[r²SCAN] MgAl23N16As8 (P3m1, no. 156): density of states within about 0.4 eV of the Fermi level = 0.070 states/eV per atom
[PBEsol] Ca2Pt2Ge (Fdd2, no. 43), neutral Ge(Pt) center, 30 atoms per supercell: density of states within about 0.4 eV of the Fermi level = 0.398 states/eV per atom
[LDA] Mg3Zn8Ga (Cm, no. 8): density of states within about 0.4 eV of the Fermi level = 0.277 states/eV per atom
[PBEsol] BaMn2Sn2 (I4/mmm, no. 139), neutral He(i) center, 25 atoms per supercell: density of states within about 0.4 eV of the Fermi level = 0.473 states/eV per atom, net spin moment of the cell = 0.000 μB, largest spin moment on one atom = 3.642 μB